PBE run on EuAgBi (P63/mmc) finished: magnetic moment = 2.34 μB/atom